| crystal | space group | system | observed | theory | result |
|---|---|---|---|---|---|
| Al$_2$NP | Pmn2$_1$ | - | - | PET-MAD-S 1.6 (machine-learned potential) | lowest ω$_{opt}$(Γ) (< 0 if imaginary) 133.7 cm-1; average lattice thermal conductivity at room temperature 36.82 W/m-K; average lattice thermal conductivity of the isotopically pure crystal at room temperature 36.82 W/m-K |
| Ruddlesden-Popper ZrBa$_2$O$_4$ | - | -4.5% biaxial strain in the (001) plane | - | HSE06 | lowest ω$_{opt}$(Γ) (< 0 if imaginary) 94.22 cm-1 |
| Ga$_7$N$_2$P$_2$As$_3$ | R3m | -0.75% biaxial strain in the (0001) plane | - | PET-OMat-S (machine-learned potential) | lowest ω$_{opt}$(Γ) (< 0 if imaginary) 36.47 cm-1 |
| ZnRh$_2$Nb | P4/mmm | - | - | HISS | lowest ω$_{opt}$(Γ) (< 0 if imaginary) 102.1 cm-1 |
| In$_4$TiSc$_3$ | I4/mmm | - | - | HSE06 | lowest ω$_{opt}$(Γ) (< 0 if imaginary) 79.66 cm-1 |
| ordered Ta$_{0.75}$Nb$_{0.25}$N | P$\bar{6}$m2 | - | - | PBEsol | lowest ω$_{opt}$(Γ) (< 0 if imaginary) 107.6 cm-1 |
| TiPt2In | Fm-3m | on the lattice of TiNi2In | - | LDA | lowest ω$_{opt}$(Γ) (< 0 if imaginary) 108.3 cm-1 |
| ZnSiO$_3$ | R3c | - | ZnSiO3 (amorphous): refractive index = 1.65 (at 589 nm) | PBEsol | lowest ω$_{opt}$(Γ) (< 0 if imaginary) 104.2 cm-1; one-third of the trace of the high-frequency dielectric tensor 4.064; directionally averaged long-wavelength refractive index 2.016; n$_e$ − n$_o$ -0.028 |